indium vanadium chloride (InV2Cl6) (P-31m, trigonal) by r2SCAN+U+rVV10 => mean Bader charge on indium atoms 1.20 e, mean Bader charge on vanadium atoms 1.49 e, mean Bader charge on chlorine atoms -0.70 e
C12H13N3O3 (P-1, triclinic) by r2SCAN+rVV10 => mean Bader charge on carbon atoms 0.33 e, mean Bader charge on hydrogen atoms 0.30 e, mean Bader charge on oxygen atoms -1.27 e, mean Bader charge on nitrogen atoms -1.33 e